DFT results

* otherwise H-covered Si(110), band of the symmetric N-H stretch of NH2 bonded to Si (one mode per cell) at the reacting site after the step NH3(g) → NH2* + H* (at two bonded surface atoms (bare Si and bare Si)), 1.3 nm² cell: PBEsol (remark: not checked against measurements; the product may have lower forms; rough, from few k-points) IR intensity per cell summed over both in-plane directions 52 km/mol
* a-SiO2 surface at a coverage of 4.1 OH/nm², band of the bend of OH bonded to Si (mixed with the Si-O stretch of OH bonded to Si; motion of the slab's own bonds; the 3rd highest in wavenumber of 3 such; one mode per cell) at the reacting site before the step O-H* + O-SiMe2(NMe2)* → (O)2SiMe2* + HNMe2 (earlier: SiMe2(NMe2)2 binds at O-H and loses NMe2 as HNMe2), 1.5 nm² surface cell: r2SCAN+rVV10 (remark: not checked against measurements; one small patch, and a learned potential made the glass) I_IR per cell (E ⊥ surface) 0.0 km/mol